DFT results

At the r²SCAN level, Zr₃Mn₃Ir₃Si₂Ge (#44) shows a volume per atom of 14.5 A^3/atom.
At the r²SCAN+D3(BJ)-ATM level, MgCdSeTe (Cc) shows a volume per atom of 30.4 A^3/atom.
According to MACE-MPA-0 (machine-learned potential), CdHg2ZnS4 (P3m1) has a volume per atom of 25.1 A^3/atom.
According to GGA-PBEsol, ordered Cd₀.₅Mg₀.₅S₀.₂₅Te₀.₇₅ (#8) has a volume per atom of 31.0 A^3/atom.